Computed values

crystal & space group & method & remark & mixing energy relative to LiCuS and LiAgS in the P42/mmc structure [meV/atom] \\
\hline
Li4Cu3AgS4 & I-42m & HSE06 hybrid DFT & doubtful: it includes the strain energy of another functional's geometry & 5.204 \\